DFT results

A Zr_Hf^× center (site 3 of 3) in intermetallic Hf3Zr4Sn (Pmm2) (supercell size: 32 atoms, reference: pure elements) was studied in PET-MAD-S 1.6 (machine-learned potential), where its formation energy E_f equals -0.04 eV.

CaMgRh4O8 (F-43m) was studied in DFT-PBEsol (remark: doubtful: it includes the strain energy of another functional's geometry), where its formation energy referenced to the Fd-3m phases of MgRh2O4 and CaRh2O4 equals 14.65 meV atom⁻¹.

A (0001)-oriented surface of β-silicon nitride (7.3 Å slab) was studied in rev-vdW-DF2, where its ionisation energy equals 6.02 eV.

Within DFT-PBEsol, a Pd_Ag center in intermetallic Ta6AuAg (Pm-3) (1 in every 4 substituted) (remark: doubtful) is found to have an average DOS within approximately ±0.4 eV of the Fermi level of 1.061 states/eV per atom.

An Au_Ag center in fcc elemental silver (1 in every 27 substituted) was studied in DFT-PBE (remark: doubtful: the k-mesh, or the interpolation on it, may be too coarse), where its average DOS within approximately ±0.4 eV of the Fermi level equals 0.297 states/eV per atom.

Within HSE06@PBE, CdHgZnTe3 (cadmium mercury zinc telluride) (P3m1) is found to have a computed widest band gap in the vicinity of the Fermi level of 0.848 eV and a computed highest occupied to lowest unoccupied eigenvalue gap of 0.848 eV.

Within DFT (LDA), a V_Se^× center (site 2 of 3) in a sheet of ZrSSe (supercell size: 24 atoms, reference: pure elements) (remark: doubtful: it includes the strain energy of another functional's geometry) is found to have a formation energy E_f of 2.51 eV.

A V_Li^× center (4-fold site) in tetragonal LiH2N (supercell size: 32 atoms, reference: pure elements) was studied in MACE-MPA-0+D3(BJ) (machine-learned potential), where its formation energy E_f equals 2.24 eV.